Computed values

Crystal, Space group, Case, Method, Computed energy gap [eV]
Mg7Zn, P-6m2, "+1% uniaxial strain along [1-100], other dimensions held", HSE12s, 0.0
monoclinic Ag₄Sn, "C2/m, monoclinic", "+3.6% biaxial strain in the (100) plane, other dimensions held", HSE, 0.0
monoclinic Mg₃O₈Si₂Sn, "C2/m, monoclinic", +2% biaxial strain in the (100) plane, evGW0@PBEsol, 4.1
RbAgHgS2, I-4m2, -, mBEEF, 0.8